Simulation summary

HSE06 run on GeSiO4 in Fdd2, #43, +3% uniaxial strain parallel to [001] finished: calculated minimum direct band gap = 6.335 eV
WC run on aluminum selenide in I41md, #109 finished: hole effective mass (harmonic mean over directions) = 0.577 mₑ
PBEsol run on Na2ThSb2 in P-3m1, #164 finished: volume = 30.9 Å^3/atom
r2SCAN run on MgHCl in P63/mmc, #194 finished: calculated minimum direct band gap = 3.728 eV
GW (G0W0@HSE06) run on magnesium selenide in I-43m, #217 finished: calculated E_g = 4.85 eV; vs experimental value: MgSe (zinc blende, F-43m): band gap = 4.05 eV (300 K)
PBEsol run on Ni2Pd4Cu3In3 in P3m1, #156 finished: volume = 14.4 Å^3/atom
r2SCAN+rVV10 run on Pb2Li2STeF2 in P4mm, #99, in the Ba2Li2STeF2 lattice finished: median photon energy of the optical transitions = 4.500 eV
r2SCAN run on Zr5S4 in I4/m, +0.75% biaxial strain in the (001) plane finished: volume = 20.8 Å^3/atom